DFT results

| compound | space group | theory | elastic constant C44 [GPa] | polycrystalline Poisson's ratio ν (Hill average) | longitudinal acoustic velocity (polycrystalline average) [km/s] | v_t (polycrystal) [km/s] | θ_D from elastic constants [K] |
|---|---|---|---|---|---|---|---|
| tetragonal Ag4AuBa5 | P4/mmm | PET-MAD-S 1.6 (machine-learned potential) | 12.60 | 0.327 | 2.713 | 1.376 | 143.3 |
| hexagonal Ni5Pd | P-6m2 | MACE-MPA-0 (machine-learned potential) | 65.32 | 0.326 | 5.667 | 2.882 | 422.0 |
| tetragonal CdLiRbSe2 | I-4m2 | PET-OMAD-S (machine-learned potential) | 8.69 | 0.269 | 2.990 | 1.681 | 187.8 |
| hexagonal Al3Ga2RuSc3 | P-62m | MACE-MPA-0 (machine-learned potential) | 74.80 | 0.240 | 5.867 | 3.432 | 435.0 |